Simulation summary

[DFT (r2SCAN)] non-crystalline InGaZnO₄ formed by cooling at 3 kelvin per picosecond, O atom (bonded to 1 In and 3 Ga; 3.67 Å from the defect) at interstitial H (charge -1; as a hydroxyl; nearest metals Ga at 2.4 Å, Zn at 2.5 Å, Zn at 2.9 Å, Zn at 2.9 Å and Ga at 3.1 Å) (remark: not checked against measurements; a learned potential made the glass; metals trap two of the electrons, and in HSE06 such forms are almost never as stable as charge +1; without the cell's charged background, about 0.2 eV higher per unit of positive charge; with the core hole its sign may differ): O 1s XPS binding energy shift (initial-state approximation) referenced to the mean of all O sites in the defect-free film = -0.39 eV, defect-induced initial-state shift in the O 1s binding energy of the same atom = -0.15 eV